DFT results

Y2SnTe in P4/mmm was studied in r2SCAN+rVV10, where its permittivity at 633 nm (ε1) equals 5.1 and its permittivity at 633 nm (ε2) equals 9.9.
AgAs3Ca2Pd4 in P-4m2 was studied in DFT-r2SCAN, where its permittivity at 633 nm (ε1) equals -5.0 and its permittivity at 633 nm (ε2) equals 13.
Al3Ga2Hf3Ni in P-62m was studied in DFT-r2SCAN, where its permittivity at 633 nm (ε1) equals 9.5 and its permittivity at 633 nm (ε2) equals 24.
Within DFT-r2SCAN, Zr6P2S in C2/m is found to have a permittivity at 633 nm (ε1) of 0.81 and a permittivity at 633 nm (ε2) of 19.
Within DFT-r2SCAN, Cu4Ga2MgMn in P4/mmm is found to have a permittivity at 633 nm (ε1) of -2.6 and a permittivity at 633 nm (ε2) of 16.
Within DFT-r2SCAN, C2CuZr4 in Cmcm is found to have a permittivity at 633 nm (ε1) of 0.97 and a permittivity at 633 nm (ε2) of 11.
Y2Fe3Ni in R-3m was studied in DFT-r2SCAN, where its permittivity at 633 nm (ε1) equals -5.1 and its permittivity at 633 nm (ε2) equals 19.
Mg6CuIn2 in P-62m was studied in DFT-r2SCAN, where its permittivity at 633 nm (ε1) equals -28 and its permittivity at 633 nm (ε2) equals 25.
Within DFT-r2SCAN, Dy2Mo3Si4 in P21/c is found to have a permittivity at 633 nm (ε1) of 6.8 and a permittivity at 633 nm (ε2) of 19.
Within DFT-r2SCAN, SSc6Se3Si2 in C2/m is found to have a permittivity at 633 nm (ε1) of 3.7 and a permittivity at 633 nm (ε2) of 13.
Within DFT-r2SCAN, Cu6P5Sr2 in I4/mmm is found to have a permittivity at 633 nm (ε1) of 10 and a permittivity at 633 nm (ε2) of 12.
Au3GaSr2 in Fmmm was studied in DFT-r2SCAN, where its permittivity at 633 nm (ε1) equals -9.1 and its permittivity at 633 nm (ε2) equals 14.